Rh in place of one Co atom 0.9 Å below the Co/Si-terminated CoSi(100) surface by BEEF-vdW on rescaled rev-vdW-DF2 geometries (remark: the same calculation in rev-vdW-DF2 missed its lab check on pure metals) => segregation energy E_seg with respect to the same type of site at a depth of 4.3 Å (negative if this site is favoured) -0.42 eV
ordered Hf0.5Zr0.5O2 [Pc], Y_Hf, polar orthorhombic phase, Hf and Zr in alternate (001) planes, charge 0, spin 1/2, about C1 symmetry, nucleus: Zr with 7 O at 2.03 to 2.29 Å, 2.29 Å from the atom with the most spin by HSE06 hybrid DFT (remark: a lower, rearranged state exists; the defect's images may have set the spin's place; the isotropic part lacks core polarization) => ⁹¹Zr dipolar hyperfine term T (A∥ = a_iso + 2T) -0.58 MHz
wurtzite GaN [P63mc], Cd on Ga's site next to F on N's site, charge 0, spin 1/2, about C1 symmetry, nucleus: N with 3 Ga at 1.89 to 1.91 Å and 1 Cd at 2.16 Å, 3.82 Å from the atom with the most spin by HSE06 hybrid DFT (remark: this charge is never the stable one) => ¹⁴N isotropic hyperfine coupling constant 12.6 MHz, axial part b of the ¹⁴N hyperfine interaction (A∥ = a_iso + 2b) 1.73 MHz, ¹⁴N quadrupole coupling constant e²qQ/h -0.81 MHz, nuclear quadrupole coupling asymmetry η 0.19, site spin magnetisation (Voronoi-cell integration) 0.036 electrons, s-orbital spin population in the atom's PAW sphere 0.004 electrons
near-interfacial C_i defect in an a-HfO2/a-In3GaZn2O8 stack, 0.9 Å into the amorphous In3GaZn2O8 from interface 2, bonded to 3 O at charge +4, bonded to 1 In + 2 O at charge +2 by HSE06 hybrid DFT (remark: one site in one model; shallow levels aren't counted; includes a wider rearrangement of the stack; its depth differs with its charge) => stable charge state across the a-In3GaZn2O8 band gap 4 e
reaction NiCl2* + SiCl3* → NiCl* + SiCl4* on Ni/Si-terminated NiSi(010) (axes b < a < c) by rev-vdW-DF2 (remark: this method missed its lab check; the top lies below the separated reactants or products) => activation energy Ea (reference: reactants adsorbed separately) 0.56 eV
reaction of HF with Cd(OH)(H2O)2–SeH (model compound for CdSe) that cleaves the Cd–Se linkage in aqueous solution, 3 further explicit waters, etchant at 1 mol/L, a path on which the metal first binds the new group by B3LYP-D4/C-PCM (remark: this method missed its lab check; the metal has fewer neighbors than in many solids, so may react far more easily than its film; the metal may hold too few waters; ωB97M-V's barriers on metals are below measured ones) => Gibbs energy change at 25 °C on going from the structure at the foot of the ωB97M-V barrier to the one at its top 67.9 kJ/mol
P21/c ZrO2 with 6.25% of the cations replaced by Zn and 6.25% by Mo, stress-free, one quasi-random Zr28Zn2Mo2O64 cell by r²SCAN+rVV10 (remark: not checked against measurements) => bulk modulus (Voigt–Reuss–Hill average) 153 GPa, modulus of rigidity (Hill average) 83 GPa
missing oxygen atom near the interface of o-HfO2(100) on a-SiO2, 0.3 Å into the orthorhombic HfO2 from interface 2, at a site bonded to 2 Hf + 1 Si by r2SCAN meta-GGA (remark: one site in one model; a nearby site is lower; a lower state of another sort isn't counted; the same calculation in HSE06 missed its lab check) => effective correlation energy U_eff at charge state 0 2.54 eV
orthorhombic Hf0.5Zr0.5O2 between TiN(111) electrodes with 5.6 more O per nm², O atom (bonded to 1 Al at 1.78 Å, 1 Hf at 2.10 Å and 1 Zr at 2.22 Å; bonded to the added Al; 3.7 Å into the orthorhombic Hf0.5Zr0.5O2 from the electrode's outer plane that the polarization points away from) at Al on Zr's site (3.1 Å into the orthorhombic Hf0.5Zr0.5O2 from the electrode's outer plane that the polarization points away from) in a stack by LAK ΔSCF on r²SCAN geometries (remark: atoms' shifts narrowly missed their lab check; one small model of the interface; the oxide has a head-to-head domain wall) => O 1s core-level shift (CLS) referenced to the same atom in the defect-free cell 0.04 eV
cubic Mo [Im-3m], randomly distributed substitutional Sn on Mo sites, 12.0 per 100 lattice sites by LDA on PBEsol geometries => Fermi-level DOS per atom 0.60 states/(eV atom)
β-Si3N4 [P63/m], C on Si's site next to Ge on Si's site, charge -1, spin 1/2, about C1 symmetry, nucleus: Si with 4 N at 1.72 to 1.75 Å, 2.75 Å from the atom with the most spin by PBEsol on HSE06 geometries => site spin magnetisation (Voronoi-cell integration) 0.011 electrons
InGaZnO4 [P2/m], Hf on In's site next to Zn on Ga's site, Ga and Zn ordered in rows, charge +1, spin 1/2, on the In site with 6 O at a mean 2.19 Å, about Cs symmetry, nucleus: In with 6 O at 2.15 to 2.25 Å, 3.14 Å from the atom with the most spin by HSE06 hybrid DFT (remark: the isotropic part lacks core polarization) => principal ¹¹⁵In hyperfine coupling constant of smallest magnitude -12.3 MHz, intermediate-magnitude principal value of the ¹¹⁵In hyperfine tensor -12.4 MHz, largest-magnitude principal component of the indium-115 hyperfine interaction -13.6 MHz
CaF2 [Fm-3m], interstitial Ta, in the lowest form on its migration path by DFT (PBEsol) (remark: not checked against measurements) => defect relaxation volume in charge state +2 at EF = E_VBM 20.6 Å^3, relaxation volume in charge state +2 with the Fermi level at the conduction band minimum 42.3 Å^3
free-standing 1T-ZrS2 monolayer with Sb at the S site by HSE06 hybrid DFT (remark: a further charge may be stable) => most positive stable charge state 2 e, lowest accessible stable charge state q -1 e
aqueous conversion of [WO2(C2HO4)(C2O4)(OH)]²⁻ (distorted octahedral, singlet, ligand bound by 3 carboxyl O, protonated at carboxyl O) to [WO2(C2O4)2]²⁻ (octahedral, singlet, ligand bound by 4 carboxyl O), balanced by liquid water; ligand, in any protonation state: oxalate by r²SCAN-D4/SMD//B3LYP-D4 with no outer waters (remark: not checked against measurements) => standard-state Gibbs free energy change (25 °C) -16.0 kJ/mol
reaction 5 Ti(CH3)Cl3(g) + 21/2 SiH3CH3(g) → Ti5Si3(s) + 15/2 SiH2Cl2(g) + 1/2 H2(g) + 31/2 CH4(g) by optB88-vdW//rev-vdW-DF2 (remark: this method missed its lab check, putting depositions too far uphill) => ΔEel for the reaction -5.30 eV, ΔrG at 200 °C, pi = 1 bar for every gas -7.62 eV, ΔrG at 300 °C, pi = 1 bar for every gas -8.28 eV, ΔrG at 400 °C, pi = 1 bar for every gas -8.92 eV
arsenic dangling bond with three Ga neighbours plus an added F atom, near the interface of a HfO2 on GaAs(110) stack, 0.9 Å into the GaAs from interface 1, the upper (110) face of GaAs against HfO2 by r2SCAN meta-GGA (remark: one site in one model; the site was built around H, so may be tight; a lower structure may be missing; the passivant doesn't stay bonded at the defect; the defect moves or rebonds away from this site; not checked against measurements) => F BE w.r.t. isolated atom (Fermi level at GaAs VB maximum, positive = bound) 4.66 eV, energy cost of removing the bound F as a free atom with EF at mid-gap of GaAs 5.09 eV, fluorine binding energy referenced to the isolated atom in the n-type limit (Fermi energy at the CBM of GaAs, positive if favorable) 5.52 eV
homogeneous gas-phase protolytic reaction between Ru(OH)Cl3 and H2O producing Ru(OH)2Cl2 and HCl by PW6B95-D3(BJ)//ωB97X-D3(BJ) (remark: the same calculation in ωB97M-V missed its lab check on activation energies; the saddle lies below the separated products) => 298 K activation enthalpy for the singlet channel measured from the separated-reactant asymptote 6.9 kJ/mol
AlH(CH3)(ads) → AlH(ads) + CH3(ads) on η2-phase CuAl(001), Al/Cu-terminated, Miller indices referred to axes b < c < a by harmonic transition-state theory on rev-vdW-DF2 (remark: this method missed its lab check on barriers; the barrier may be too low, as DFT didn't follow the whole path) => 200 °C forward rate constant, log10(k/s⁻¹) 4.4, 300 °C forward rate constant, log10(k/s⁻¹) 5.7, 400 °C forward rate constant, log10(k/s⁻¹) 6.7, log10 of the site-normalized backward rate constant in s⁻¹ at unit coverages, 300 °C 6.2
gas-phase dissociative ionization e⁻ + MnCp(CO)2(CNMe) → Mn(CO)2(CNMe) + Cp⁺ + 2 e⁻, CNMe: methyl isocyanide by B2GP-PLYP-D3(BJ)//ωB97X-D3(BJ) (remark: this method's mean absolute error is over its lab check's limit; the double hybrid and the other functionals disagree; spin-contaminated) => 0 K thermochemical limit for the reaction 14.67 eV
monoclinic HfO2, Cu_i–La_Hf complex, charge +1, spin 1/2, about C1 symmetry, nucleus: Cu with 4 O at 1.91 to 1.92 Å and 2 Hf at 2.56 Å, part of the defect and with the most spin by DD-PBE0 on HSE06 geometries (remark: not checked against measurements) => ⁶³Cu NQCC (eQV_zz/h) 14.4 MHz
the reaction Si2Cl6* → 2 SiCl3* on Si-terminated tetragonal MoSi2(112) precovered with 16.9 Si per nm², 1.24 nm² cell by rev-vdW-DF2 (remark: this method missed its lab check on clean surfaces' barriers; the surface itself rearranges; the layer rearranges into a lower form than its reference; the layer has a lower arrangement that the search missed; counts from the reactant's rearranged layer; a lower path, on which other bonds change too, may exist; DFT didn't follow the whole path) => ETS − EIS, with the adsorbed reactant as initial state 0.75 eV
wurtzite OZn [P6_3mc], Pt_Zn, charge -1, 1 unpaired electron, Pt relaxed off the site, no free-carrier scattering, averaged over directions by PBEsol (partly with r²SCAN force constants) + T-matrix and Boltzmann transport (remark: the same calculation in r2SCAN missed its lab check on dopants that give free carriers; the defect's scattering is probably a little low; leaves out scattering by the defect's spin or reorientation) => defect concentration nd that lowers κL by 10% at 300 K 3.7e+18 cm⁻³, defect concentration nd that lowers κL by 50% at 300 K 6.1e+19 cm⁻³
Ge diffusion along the Σ5 (310)[001] symmetric tilt grain boundary in fcc Rh by RPBE (remark: the same calculation in r2SCAN missed its lab check; may depend on the cell's width) => Em of the Ge interstitial/interstitialcy along [001] 1.31 eV, Em of the Ge interstitial/interstitialcy along [1-30] 1.20 eV
Si36O75H6 model of amorphous SiO2 with a 1:6 OH-to-Si ratio, reaction Si-OH + CH3OH → Si-OCH3 + H2O of one molecule with one Si-OH bond, at one 1.62 Å bond picked for a low product, with the attacked Si bonded to 4 O, and the leaving O to 1 H and 1 Si at an angle of 115° to the bond by rev-vdW-DF2 on r²SCAN+rVV10 geometries (remark: not checked against measurements; the glass is a bond-switching model) => E(pre-reaction complex) − E(empty glass) − E(free molecule) -0.60 eV
hexagonal CSi [P6_3mc], S_C at the C core of the vacancy-type Frank partial dislocation, 4H polytype, Burgers vector 1/4[0001], line along ⟨11-20⟩, fault plane (0001), lowest core structure found, one defect per 12.3 Å of line by HSE06 on r²SCAN geometries (remark: not checked against measurements) => ground-state charge of the core-segregated defect with EF at the middle of the band gap 1 e, lowest-formation-energy charge state in the bulk crystal, EF at midgap 2 e, +2/+1 charge-state transition energy at the dislocation core, referenced to the bulk valence band edge 1.19 eV, +1/0 charge-state transition energy at the dislocation core, referenced to the bulk valence band edge 2.02 eV, Fermi level above the bulk VBM at which the defect in the bulk changes between charge states +2 and +1 2.59 eV, Fermi level above the bulk VBM at which the defect in the bulk changes between charge states +1 and 0 2.79 eV
amorphous In-Ga-Zn oxide (In:Ga:Zn = 2:1:3), O atom (bonded to 1 In, 2 Ga and 1 Zn at 1.87 to 2.57 Å), defect-free, quenched sample 6 by r2SCAN meta-GGA (remark: such values missed their lab check; a learned potential made the glass) => C_Q(¹⁷O) 3.25 MHz, asymmetry parameter of the nuclear quadrupole interaction 0.81
amorphous hydrogenated silicon carbonitride (a-SiCN:H) containing 21 at.% hydrogen (Si46N32C26H28 model), reaction Si-N + HCl → Si-Cl + H-N of one molecule with one Si-N bond, at one 1.79 Å bond picked for a low product, with the attacked Si bonded to 1 H and 3 N, and the leaving N to 3 Si at angles of 89° and 120° to the bond by r²SCAN+rVV10 (remark: this method missed its lab check on reaction energies; the glass is a bond-switching model; this glass's gap and easiest reactions may be those of defects) => ΔE_rxn (vs. free molecule + empty glass, negative = favourable) -1.50 eV
perovskite BaTiO3 with 1 Bi and 1 Li both substituting for Ba per 8 formula units, lowest arrangement found, stress-free, space group P4mm, pseudocubic axes a ≤ b ≤ c by DFT (PBEsol) (remark: not checked against measurements; the cell is polar, so this may be a frozen ferroelectric's response; includes local shifts around the defects) => polarization estimated from nominal ionic charges 41.6 μC cm⁻²
non-crystalline In-Ga oxide of metal composition In:Ga = 1:2, O atom (bonded to 3 In and 1 Ga at 1.92 to 2.38 Å), defect-free, quenched sample 3 by r2SCAN meta-GGA (remark: such values missed their lab check; a learned potential made the glass) => C_Q(¹⁷O) -1.29 MHz, asymmetry parameter of the nuclear quadrupole interaction 0.59
amorphous indium gallium zinc oxide with an atomic ratio of In:Ga:Zn = 3:1:2, O vacancy with one H 2.7 Å away (charge 0; as H on metal; the missing O was bonded to 1 In, 1 Ga and 2 Zn; the metals nearest to the vacant site are Ga at 1.7 Å, In at 2.0 Å, Zn at 2.8 Å, Zn at 3.0 Å and Zn at 3.0 Å) by r2SCAN meta-GGA (remark: not checked against measurements; a learned potential made the glass; it may ionize in a larger cell; this form is never the stable one in HSE06) => standard deviation of the full EPR spectrum due to In, Ga and H hyperfine splittings 84.5 mT, standard deviation σ of the entire In, Ga and H hyperfine pattern in ESR after removing the nucleus with the largest contribution 43.4 mT, spin delocalization (participation ratio, fraction of the ~170-atom cell) 0.044
interstitial O atom close to the interface between SiO2 and Si(001) (model no. 2), 0.1 Å into the Si from interface 1, bonded to 2 Si at charge 0, Fermi level at the VBM of Si, against O2 molecules by HSE06 hybrid DFT (remark: one site in one model; not checked against measurements) => formation energy for a defect charge of 0 -3.81 eV